Computed values

the reaction Al(CH3)2(Cp)* → Al(CH3)(Cp)* + CH3* on Al/Cu-terminated θ-CuAl2(101) | harmonic transition-state theory on rev-vdW-DF2 (remark: this method missed its lab check on barriers) | 200 °C forward rate constant, log10(k/s⁻¹): 10.4 | 300 °C forward rate constant, log10(k/s⁻¹): 10.8 | 400 °C forward rate constant, log10(k/s⁻¹): 11.0 | log10 of the backward rate constant in site⁻¹ s⁻¹ at 300 °C and unit coverages: 9.4 | log10 of the reaction probability per incident gas molecule at 300 °C: 0.0
TiSi in #62, (010) facet, FeB-type structure, axes b < c < a, 18.2 Å slab, relaxed in the 1×1 cell, cut between atomic planes 1.82 Å apart, with Ti and Si outermost on both sides, for the outermost Si atom | DFT-r2SCAN | vertical shift from the bulk lattice site (positive towards the vacuum): 0.09 Å | in-plane shift Δr_∥ from the bulk lattice site: 0.18 Å | Bader effective charge Q: -1.09 e | minimum Si-Si distance: 2.366 Å
amorphous In-Ga-Zn oxide (In:Ga:Zn = 3:1:1), O atom (bonded to 1 In and 2 Ga; 2.73 Å from the defect) at an O vacancy with one H 3.4 Å away (charge -1; as H on metal; the missing O was bonded to 2 In, 1 Ga and 1 Zn; the metals nearest to the vacant site are In at 1.9 Å, In at 1.9 Å, In at 2.5 Å, Zn at 2.5 Å and Ga at 3.3 Å) | DFT-r2SCAN (remark: not checked against measurements; a learned potential made the glass; metals trap two of the electrons, and in HSE06 such forms are almost never as stable as charge +1; without the cell's charged background, about 0.2 eV higher per unit of positive charge; with the core hole its sign may differ) | ΔE_B(O 1s, initial state) with respect to the pristine-film O average: -0.43 eV | O 1s binding energy shift without final-state effects, relative to the same atom in the absence of the defect: -0.27 eV
the gas-phase ligand exchange Hf(CH3)2F2 + Al(CH3)3 → Hf(CH3)3F + Al(CH3)2F | collision-limit rate theory on ωB97M-V//ωB97X-D3(BJ) (remark: not checked against measurements; no saddle was found, and the real rate may be far lower) | common logarithm of an upper bound on the high-pressure-limit reaction probability per collision at 100 °C: -3.8 | common logarithm of an upper bound on the high-pressure-limit reaction probability per collision at 200 °C: -2.8 | common logarithm of an upper bound on the high-pressure-limit reaction probability per collision at 300 °C: -2.1 | common logarithm of an upper bound on the high-pressure-limit reaction probability per collision at 400 °C: -1.7
V_N–2H complex near the interface of Si3N4 on the polar GaN faces, 5.1 Å into the amorphous Si3N4 from interface 1, the Ga face, (0001), of GaN against Si3N4 | HISS (remark: one site in one model; includes a wider rearrangement of the stack; the carrier is trapped on other atoms nearby; the passivant doesn't stay bonded at the defect; not checked against measurements) | total energy gain from adding 2 free H atoms, charge state +2 throughout: 6.70 eV
amorphous In-Ga-Zn oxide (In:Ga:Zn = 2:1:3), Zn atom (bonded to 4 O; 2.25 Å from the defect) at two interstitial H from a split H2 (charge 0; as one H on metal and a hydroxyl; the metals nearest to either H are Zn at 1.7 Å, Zn at 1.8 Å, Zn at 2.2 Å, In at 2.6 Å and In at 2.8 Å) | DFT-r2SCAN (remark: not checked against measurements; a learned potential made the glass; with the core hole its sign may differ) | ΔE_B(Zn 1s, initial state) with respect to the pristine-film Zn average: 0.01 eV | Zn 1s binding energy shift without final-state effects, relative to the same atom in the absence of the defect: 0.26 eV
substitutional Zn on an Si site near the amorphous SiO2/amorphous InGaZnO4 interface, 1.1 Å into the amorphous SiO2 from interface 1, at a site bonded to 4 O, Fermi level at the VBM of amorphous InGaZnO4, against hcp Zn and Si | DFT-r2SCAN (remark: one site in one model; not converged with the cell's size; not checked against measurements) | formation energy, charge state +1: 7.78 eV
2H-MoS2 in P63/mmc, F on S's site next to O on S's site, 2H polytype, at the measured lattice, charge 0, Cs symmetry, local vibrational mode: the 2nd highest of 4 | DFT-r2SCAN | fraction of the mode's kinetic energy localized on the defect's O atom: 0.88 | fraction of the mode's kinetic energy on a Mo atom 2.05 Å from the defect's O atom: 0.05 | fraction of the mode's kinetic energy on a Mo atom 2.04 Å from the defect's O atom: 0.04 | angle of the mode eigenvector to the crystallographic c axis at the defect's oxygen atom: 88 deg
amorphous Ta3N5, reaction Ta-N + H2 → Ta-H + H-N of one molecule with one Ta-N bond, at one 2.18 Å bond picked as typical, with the attacked Ta bonded to 6 N, and the leaving N to 3 Ta at angles of 92° and 95° to the bond | transition-state theory on r²SCAN+rVV10 (remark: not checked against measurements; a learned potential made the glass; may be several orders of magnitude too high; the search is unsure in glasses with a metal; the attacked bond doesn't fully break; no tunnelling or back reaction) | log10 of the reaction rate per bond in s⁻¹ at 25 °C, in equilibrium with the gas at 1 bar: -27.9
OsSi in #221, freestanding 3.09 nm thick membrane with (100) surface orientation, made, 21 atomic layers, both faces Si-terminated, 300 K, current along [010] | PBEsol + non-self-consistent spin-orbit coupling on rescaled r²SCAN geometries (remark: not checked against measurements; functionals differ widely on its moments; run without spin, though it may be magnetic) | ballistic conductance per unit width for a Fermi level shift of -0.2 eV: 20.1 G₀/nm | ballistic conductance per unit width for a Fermi level shift of -0.1 eV: 19.0 G₀/nm | ballistic conductance per unit width for a Fermi level shift of +0.1 eV: 16.9 G₀/nm | ballistic conductance per unit width for a Fermi level shift of +0.2 eV: 15.8 G₀/nm
additional Ar atom in a-Ti35Al15N50, mean over cells, most stable site half filled in equilibrium with ideal Ar gas | RPBE on rescaled r²SCAN geometries (remark: not checked against measurements; a site's energy may be too low, if the glass itself settled; a cell of the glass isn't fully settled; a most stable site has a host atom moved to another place, and a lower one may have been missed; the glass itself settled at a site, which makes this unsure; a learned potential made the glass) | base-10 logarithm of the gas pressure in bar at 25 °C: 55.9 | base-10 logarithm of the gas pressure in bar at 100 °C: 46.0 | base-10 logarithm of the gas pressure in bar at 400 °C: 28.4
monoclinic Ga2O3, interstitial Ni atom (Ni_{i}), charge +2, 2 unpaired electrons, no free-carrier scattering, 1e20 defects/cm³, averaged over directions | PBEsol (partly with r²SCAN force constants) + T-matrix and Boltzmann transport (remark: the same calculation in r2SCAN missed its lab check on dopants that give free carriers; the defect's scattering is probably a little low; leaves out scattering by the defect's spin or reorientation; probably a little high, from the phonon mesh) | loss of lattice thermal conductivity (LTC) at 300 K: 25 % | increase in thermal resistivity at 300 K: 19 m K/kW
bare anatase TiO2(101), surface Ti atom (bonded to 5 O, and to N of the adsorbate; 0.7 Å below the adsorbate-free surface's top heavy atom) beside intact adsorbed N2H4, coverage 0.86 per nm² | r²SCAN ΔSCF on r²SCAN+rVV10 geometries (remark: less sure for a transition metal in a compound) | initial-state contribution to the Ti 2p3/2 core-level shift relative to the substrate peak: -0.22 eV
gaseous PH(NEtMe)2⁺, doublet, cation of: bis(ethylmethylamino)phosphine | ωB97X-D3(BJ) | P Hirshfeld charge: 0.39 e | Hirshfeld charge on the terminal H atom bonded to the central P: 0.05 e | least positive Hirshfeld charge on one ethylmethylamido ligand: 0.21 e | most positive Hirshfeld charge on one ethylmethylamido ligand: 0.35 e | spin population (Hirshfeld) of the phosphorus atom: 0.42 | Hirshfeld spin on the terminal H bound directly to the central P: 0.04
dissociation of adsorbed CH4 into adsorbed CH3 and adsorbed H on the Si-terminated (111) surface of NiSi2 precovered with 5.2 CH3 per nm², 1.15 nm² cell | rev-vdW-DF2 (remark: not checked against measurements) | reaction energy with each species adsorbed separately: -0.07 eV
oxidation of SiH(SiH3)F-SiH3 (a cluster analogue of silicon) at its Si-Si linkage by H2O2 plus HF in aqueous media, 3 further explicit waters, etchant at 1 mol/L, its parts already together, multistep oxidation | PBE0-D3(BJ)/SMD//B3LYP-D4 (remark: this method missed its lab check; the change with temperature is unreliable) | log10 k (Eyring, per bond, k in s⁻¹, 80 °C, 1 M preassociated etchant): 0.5
O_i defect in amorphous In-Ga-Zn oxide, cation ratio In:Ga:Zn = 5:1:6, mean over sites | HSE06 (relaxed in HSE06) + transition-state theory with r²SCAN prefactors (remark: a learned potential made the glass; not checked against measurements; it may sooner change its charge at most sites; a lower hop is often missed) | log10 of the O-O bond-switching rate per second to another O pair over the lowest barrier, charge 0, T = 100 °C: -6.4 | log10 of the O-O bond-switching rate per second to another O pair over the lowest barrier, charge 0, T = 250 °C: -0.8 | log10 of the O-O bond-switching rate per second to another O pair over the lowest barrier, charge 0, T = 400 °C: 2.3
ordered AlSb0.5As0.5 in #115, C-on-Al substitution (C_{Al}), an ordered alloy | r²SCAN+rVV10 | Bader charge of the C atom in charge state +1: -0.94 e | Bader charge of the C atom in charge state 0: -0.84 e | Bader charge of the C atom in charge state -1: -0.73 e
ZnEt2 adsorbed on bare zinc-blende ZnS(110), coverage 0.82 per nm², intact | RPBE-D3//r²SCAN+rVV10 (remark: the same calculation in r2SCAN+rVV10 missed its lab check) | E_ads (negative for stable adsorption): -0.81 eV
gas-phase proton-transfer reaction Sn(CH3)F3 + HF → SnF4 + CH4 | r²SCAN-D4//ωB97X-D3(BJ) | heat of reaction ΔH at 298 K: -25.9 kJ/mol
bare Ge(100), with buckled dimers (p(2×2)), N atom (in C2H6N; bonded to 2 C, and to Ge of the surface) of the adsorbed product of the step Sn(NMe2)4 → Sn(NMe2)3* + NMe2*, coverage 0.78 per nm² | r²SCAN ΔSCF on r²SCAN+rVV10 geometries (remark: not checked against measurements; the product may have lower forms) | N 1s binding energy shift with respect to N bound to 2 C and one Sn in gas-phase TDMASn: -0.72 eV | N 1s core-level shift in the initial-state approximation, referenced to N bonded to 2 C and Sn in gaseous tetrakis(dimethylamino)tin: 0.98 eV | screening part of the nitrogen 1s chemical shift, ref. N bound to 2 C and Sn in gaseous TDMASn: -1.70 eV
Ni2Si in #62, Os-on-Si substitution (Os_{Si}) | DFT-r2SCAN | q_Bader(Os): -0.28 e | local magnetic moment on Os: 0.65 Bohr magnetons | relaxation volume ΔV_rel: 6.1 Å^3 | minimum Os-Ni distance: 2.41 Å | minimum Os-Si distance: 2.67 Å
Ga dangling bond (backed by three N) with added NH2 near the interface of Al2O3 on Al0.25Ga0.75N(0001), 0.8 Å into the Al0.25Ga0.75N from interface 1, the Ga face, (0001), of Al0.25Ga0.75N against Al2O3 | DFT-r2SCAN (remark: one site in one model; a metastable level in HSE06; the glass itself may hold the carrier; a lower structure may be missing; the passivant also bonds to other atoms; its depth differs with its charge; the same calculation in HSE06 missed its lab check) | thermodynamic charge-state transition energy (+1/0) from the valence band top of Al0.25Ga0.75N: 0.24 eV
Al(Me-amd)(CH3)2 adsorbed on Al-terminated RuAl(100), Me-amd: N,N'-dimethylacetamidinate | detailed balance with unit sticking on rev-vdW-DF2 (remark: this method missed its lab check on binding energies) | log10 of the rate constant for desorption in s⁻¹ at 200 °C: 2.9
a-InGaZnO (In:Ga:Zn = 2:1:2), O atom (bonded to 3 In; 3.33 Å from the defect) at an O vacancy (charge 0; the missing O was bonded to 2 In and 2 Ga; nearest metals In at 1.9 Å, Ga at 2.1 Å, Ga at 2.2 Å, In at 2.4 Å and Zn at 2.9 Å) | DFT-r2SCAN (remark: not checked against measurements; a learned potential made the glass; it may ionize in a larger cell; with the core hole its sign may differ) | ΔE_B(O 1s, initial state) with respect to the pristine-film O average: 0.12 eV | O 1s binding energy shift without final-state effects, relative to the same atom in the absence of the defect: 0.08 eV
α-cristobalite SiO2(101) bearing 2.4 OSiMe3 groups and 2.4 OH groups per nm², reaction O-H* + AlMe3 → O-AlMe2* + CH4 (first ligand exchange), 1.63 nm² cell | RPBE//r²SCAN+rVV10 (remark: not checked against measurements; includes a rearrangement after desorption) | volatile by-product desorption energy: -0.95 eV
O3 on hydroxylated SrO-terminated tetragonal SrTiO3(001) with 3.3 μ2-OH (Sr–OH–Sr) and 3.3 lattice OH per nm², coverage 0.83 per nm², intact | r²SCAN+rVV10 (remark: the gap nearly closes, so it's sensitive to the cell and method; the real surface's reconstruction is left out; the surface is metastable, as it has a lower form; at best metastable, as a reacted form is lower in r2SCAN+rVV10) | d_min(O_ads-Sr_surf): 2.65 Å | largest O-O bond length change upon adsorption: 0.068 Å
SiCl2OC(CH3)(CHC(CH3)(O)) on CoSi2(110), mixed Co/Si termination | rev-vdW-DF2 (remark: this method missed its lab check) | formation energy with gas-phase CH4, H2O, SiH4, HCl and H2 molecules as reference: 0.92 eV
β-Si3N4(0001) with 6.0 NH2/nm² and 6.0 NH/nm², band of the antisymmetric N-H stretch of weakly hydrogen-bonded NH2 bonded to Hf and Si (one mode per cell) at the reacting site before the step N-Hf(NH2)(NEtMe)2* + NH3 → N-Hf(NH2)2(NEtMe)* + HNEtMe (earlier: Hf(NEtMe)4 binds at N-H and loses NEtMe as HNEtMe, then NH3 replaces the grafted group's NEtMe with NH2, releasing HNEtMe), 1.5 nm² cell | r²SCAN+rVV10 (remark: such values missed their lab check in r2SCAN+rVV10) | harmonic wavenumber: 3533 1/cm | harmonic band position after H → D exchange: 2599 1/cm
Ta5N6 in P63/mcm, C trapped at a vacancy of Ta, the lowest of the inequivalent Ta sites, C next to 1 N, host N/Ta displaced off the lattice sites, including the vacancy's formation, C taken from diamond, removed Ta referred to the pure element | RPBE on rescaled r²SCAN geometries (remark: not checked against measurements; the real crystal is probably full of vacancies, unlike this ideal one; a site further from the vacancy may bind it more) | solution energy without ZPE correction: 3.68 eV
SiCl(ads) on Si-terminated t-WSi2(112) (O precoverage = 14.5 nm⁻²), 1.24 nm² cell | r²SCAN+rVV10//rev-vdW-DF2 (remark: the same calculation in rev-vdW-DF2 missed its lab check on clean surfaces; the surface itself rearranges; the layer rearranges into a higher form than its reference, and a lower one may exist; the layer has a lower arrangement that the search missed; may include a further rebuilding of the surface) | formation energy (gas-phase references: SiH4, HCl, H2): -0.72 eV | adsorption energy relative to that on the clean surface (positive = destabilized): 0.44 eV
C on Si's site with added F near the interface of SiO2 on the polar faces of 4H-SiC, 3.2 Å into the 4H-SiC from interface 1, the Si face, (0001), of 4H-SiC against SiO2 | HISS (remark: one site in one model; a metastable level in HSE06; includes a wider rearrangement of the stack; the same calculation in HSE06 missed its lab check) | (+3/+2) charge transition level above the VBM of 4H-SiC: 0.91 eV